DFT results

reaction MoO(PhEt)* → MoO* + PhEt* on Mo(321), PhEt: ethylbenzene by rev-vdW-DF2 (remark: this method missed its lab check) -> transition-state energy relative to the adsorbed reactant 0.74 eV
SiHI<sub>3</sub>_ads → SiHI<sub>2</sub>_ads + I_ads step on the Ru/Si-terminated surface of CsCl-type RuSi(110) by r2SCAN+rVV10//rev-vdW-DF2 (remark: the same calculation in rev-vdW-DF2 missed its lab check; it probably has a faster way to split; DFT didn't follow the whole path) -> transition-state energy relative to the adsorbed reactant 0.07 eV, energy of the activated complex relative to the reactant in the gas phase -1.18 eV
elementary step cyclo[CH(SiCl)CHCHCHCH]* → c-C5H5* + SiCl* on the silicon-terminated tetragonal MoSi<sub>2</sub>(112) surface by RPBE//rev-vdW-DF2 (remark: the surface itself rearranges) -> transition-state energy relative to the adsorbed reactant 0.75 eV
scission of C<sub>2</sub>H<sub>5</sub>* into C<sub>2</sub>H<sub>4</sub>* and H* on γ-TiAl(110) terminated by Al by r2SCAN+rVV10//rev-vdW-DF2 (remark: the same calculation in rev-vdW-DF2 missed its lab check; the slab's lower magnetic state isn't used) -> transition-state energy relative to the adsorbed reactant 0.97 eV
elementary step cyclo[CH(SiCl<sub>2</sub>)CHCHCHCH]_ads → cyclo[CH(SiCl)CHCHCHCH]_ads + Cl_ads at the Si-terminated NiSi<sub>2</sub>(111) surface by optB88-vdW//rev-vdW-DF2 (remark: the same calculation in rev-vdW-DF2 missed its lab check) -> transition-state energy relative to the adsorbed reactant 0.96 eV
reaction NO* → N* + O* on Ni/Si-terminated NiSi(010) (axes b < a < c) by optB88-vdW//rev-vdW-DF2 (remark: the same calculation in rev-vdW-DF2 missed its lab check) -> transition-state energy relative to the adsorbed reactant 0.21 eV
loss of one H atom from adsorbed CH<sub>3</sub>C(CH)CH<sub>3</sub> to the Al/Co-terminated CoAl(110) surface, leaving CH<sub>3</sub>C(C)CH<sub>3</sub>* and H* by RPBE//rev-vdW-DF2 (remark: the top lies below the separated reactants or products) -> transition-state energy relative to the adsorbed reactant -0.04 eV
CH<sub>3</sub>CHCHC(a) → CH<sub>2</sub>CHCHC(a) + H(a) on the Si-terminated (112) face of the tetragonal polymorph of WSi<sub>2</sub> by optB88-vdW//rev-vdW-DF2 (remark: the same calculation in rev-vdW-DF2 missed its lab check) -> transition-state energy relative to the adsorbed reactant 1.14 eV
CH<sub>3</sub>CH(CH<sub>3</sub>)CH<sub>3</sub>_ads → CH<sub>3</sub>CH(CH<sub>2</sub>)CH<sub>3</sub>_ads + H_ads on aluminum-terminated theta-phase CuAl<sub>2</sub>(001) by rev-vdW-DF2 (remark: this method missed its lab check) -> transition-state energy relative to the adsorbed reactant 1.46 eV, energy of the activated complex relative to the reactant in the gas phase 1.11 eV
TiBr<sub>4</sub>* → TiBr<sub>3</sub>* + Br* on Si-terminated C54-TiSi<sub>2</sub>(111) with 17.6 Ti/nm² preadsorbed, in-plane cell area 1.36 nm² by r2SCAN+rVV10//rev-vdW-DF2 (remark: the same calculation in rev-vdW-DF2 missed its lab check on clean surfaces' barriers; the program warned about an electronic state; it may split as it lands; may include the slab's own magnetism) -> transition-state energy relative to the adsorbed reactant 0.17 eV
the reaction Si(CH3)2(OH)* → Si(CH3)2* + OH* on W(110) by rev-vdW-DF2 (remark: this method missed its lab check) -> transition-state energy relative to the adsorbed reactant 0.64 eV
the reaction Mo(NH3)Br2* → Mo(HBr)(NH2)Br* on Mo/N-terminated β-Mo2N(001) by rev-vdW-DF2 (remark: this method missed its lab check) -> transition-state energy relative to the adsorbed reactant 1.77 eV
elementary step CNC(CH3)NCHO* + * → CHNC(CH3)NC* + O* on Ir(111) by r2SCAN+rVV10//rev-vdW-DF2 (remark: the same calculation in rev-vdW-DF2 missed its lab check) -> transition-state energy relative to the adsorbed reactant 1.13 eV
CH<sub>3</sub>C(O)<sub>2</sub>CHC(CH<sub>3</sub>)O* → CH<sub>3</sub>C(CH)O* + CH<sub>3</sub>C(O)O* on Rh(111) by r2SCAN+rVV10//rev-vdW-DF2 (remark: the same calculation in rev-vdW-DF2 missed its lab check; the slab's lower magnetic state isn't used) -> transition-state energy relative to the adsorbed reactant 0.24 eV
CHOH(ads) → HCO(ads) + H(ads) on Si-terminated Mo<sub>3</sub>Si(110) by RPBE//rev-vdW-DF2 -> transition-state energy relative to the adsorbed reactant 0.68 eV
loss of one I atom from adsorbed Al(CH<sub>2</sub>CHCH<sub>2</sub>)I to the Al/Ir-terminated IrAl(110) surface, leaving Al(CH<sub>2</sub>CHCH<sub>2</sub>)* and I* by optB88-vdW//rev-vdW-DF2 (remark: the same calculation in rev-vdW-DF2 missed its lab check; DFT didn't follow the whole path) -> transition-state energy relative to the adsorbed reactant 0.54 eV
AlH(CH<sub>3</sub>)<sub>2</sub>I(ads) → AlH(CH<sub>3</sub>)I(ads) + CH<sub>3</sub>(ads) on Al<sub>3</sub>Ti(110) with Al termination by r2SCAN+rVV10//rev-vdW-DF2 (remark: the same calculation in rev-vdW-DF2 missed its lab check; a bond is so stretched that an adsorbate may be little more than its pieces; only an estimate, as no saddle converged) -> transition-state energy relative to the adsorbed reactant 0.15 eV
the reaction Ti(HN(CH3)2)(N(CH3)2)(NH2)* → Ti(N(CH3)2)(NH2)* + HN(CH3)2* on N/Ti-terminated TiN(100) by optB88-vdW//rev-vdW-DF2 (remark: the same calculation in rev-vdW-DF2 missed its lab check) -> transition-state energy relative to the adsorbed reactant 0.60 eV
the reaction CHCHCCHCH* → CHCHC* + C2H2* on Si-terminated PtSi(011) (axes b < a < c) by optB88-vdW//rev-vdW-DF2 (remark: the same calculation in rev-vdW-DF2 missed its lab check) -> transition-state energy relative to the adsorbed reactant 2.71 eV
reaction Ru(EtCp)(dmpd)* → Ru(CH3C(CH)CHC(CH2)CH3)(EtCp)* + H* on Ru(0001) precovered with 10.1 H per nm², 1.59 nm² cell, dmpd: 2,4-dimethylpentadienyl by r2SCAN+rVV10//rev-vdW-DF2 (remark: the same calculation in rev-vdW-DF2 missed its lab check on clean surfaces' barriers; the search may have missed a lower arrangement of the layer) -> transition-state energy relative to the adsorbed reactant 0.56 eV, TS energy shift, covered minus clean surface, gas-referenced 0.49 eV
elementary step BCl<sub>3</sub>* + * → BCl<sub>2</sub>* + Cl* on Cu(111) by RPBE//rev-vdW-DF2 (remark: the reactant is unbound in this method, so this means little) -> transition-state energy relative to the adsorbed reactant 0.23 eV
CH<sub>3</sub>O(ads) → CH<sub>3</sub>(ads) + O(ads) on Si-terminated TaSi<sub>2</sub>(10-12) by RPBE//rev-vdW-DF2 (remark: a structure isn't fully relaxed; the surface itself rearranges) -> transition-state energy relative to the adsorbed reactant 1.37 eV
reaction Al(N(CH3)2)3* → Al(N(CH3)2)2* + N(CH3)2* on Al-terminated Al3Ta(110) by rev-vdW-DF2 (remark: this method missed its lab check) -> transition-state energy relative to the adsorbed reactant 0.74 eV, energy of the activated complex relative to the reactant in the gas phase -2.22 eV
reaction Rh(acac)* → Rh(CH3C(O)CHC(CH2)O)* + H* on Si-terminated MnP-type RhSi(011) (axes b < a < c), acac: acetylacetonate by optB88-vdW//rev-vdW-DF2 (remark: the same calculation in rev-vdW-DF2 missed its lab check; the barrier may be too low, as DFT didn't follow the whole path) -> transition-state energy relative to the adsorbed reactant 0.55 eV
elementary step cyclo[CH(SiH<sub>2</sub>)CHCHCHCH]_ads → cyclo[CH(SiH)CHCHCHCH]_ads + H_ads at the Si-terminated CoSi<sub>2</sub>(111) surface by rev-vdW-DF2 (remark: this method missed its lab check) -> transition-state energy relative to the adsorbed reactant 0.21 eV
the reaction CH3* → CH2* + H* on Al/Ni-terminated NiAl(110) precovered with 8.5 CH3 per nm², 0.94 nm² cell by RPBE//rev-vdW-DF2 (remark: the layer rearranges into a higher form than its reference, and a lower one may exist) -> transition-state energy relative to the adsorbed reactant 0.96 eV, E<sub>a</sub>,rev (from separately adsorbed products) 0.63 eV, TS energy shift, covered minus clean surface, gas-referenced 1.16 eV
the reaction CCHCHCHCHO* → CCHCHCHCO* + H* on Ni(111) by rev-vdW-DF2 (remark: this method missed its lab check) -> transition-state energy relative to the adsorbed reactant 0.63 eV
reaction Ta(N(CH3)2)3(NH)* → Ta(N(CH3)2)3* + NH* on N-terminated ε-TaN(10-11) by RPBE//rev-vdW-DF2 (remark: the saddle has no imaginary mode on a rigid slab) -> transition-state energy relative to the adsorbed reactant 1.29 eV